Calculated properties

| formula | symmetry | case | method | remark | result |
|---|---|---|---|---|---|
| Br6ReTl2 | C2/m, no. 12 | - | r2SCAN+rVV10 | not the ground state | maximum local spin moment 2.135 μB |
| Mg2Pd5Al | Pbam | - | EAM (force field) | doubtful: it relaxed to a cell whose proportions differ from the given one's by over 8%; without LO-TO splitting | maximum zone-center phonon frequency (no LO-TO splitting) 352 cm^-1 |
| ScInN2 | Pmc21 | - | DFT-PBEsol | - | atomic volume 14.7 Å^3/atom |
| CaIn4Mg6 | P-6m2, no. 187 | neutral vacancy on the In sublattice (6-fold site), simulation box of 33 atoms | DFT-r2SCAN | - | D(E) averaged from about 0.4 eV below to about 0.4 eV above EF 0.342 states/eV per atom |
| SrOs2O6 | P-31m | (10-11) surface, 3.4 Å film | HISS+SOC | - | ionisation energy 5.19 eV |
| ordered Ta1.5Nb0.5CoSi2 | C2, no. 5 | - | DFT-r2SCAN | - | average bond length from Nb to its 15 closest atoms 2.897 angstrom; average bond length from Ta to its 15 closest atoms 2.897 angstrom |
| CrF5K2O | C2/c, no. 15 | neutral vacancy on the K sublattice, simulation box of 36 atoms | DFT-r2SCAN | - | calculated maximum bandgap in the neighbourhood of the Fermi energy 1.536 eV; calculated ε(lowest unoccupied) − ε(highest occupied) 0.000 eV |
| BiKSeTe (11-20) surface | R3m, no. 160 | t_film = 10.9 Å | DFT-PBEsol | - | CBM depth below vacuum 3.37 eV |
| Al2La6O | Fm-3m, no. 225 | - | DFT-PBEsol | - | D(E) averaged from about 0.4 eV below to about 0.4 eV above EF 1.084 states/eV per atom |
| AsMnMo (110) surface | F-43m, no. 216 | t_film = 9.9 Å | r2SCAN+rVV10 | doubtful | total magnetic moment per atom 0.27 μB per atom |
| Rh4Sb3Sr2Y | P-4m2, no. 115 | - | DFT-PBEsol | - | D(E) averaged from about 0.4 eV below to about 0.4 eV above EF 0.644 states/eV per atom |
| BeBr4Cu2 (100) surface | I-42m, no. 121 | t_film = 8.4 Å | DFT-PBEsol | - | E_surf 0.15 J/m^2 |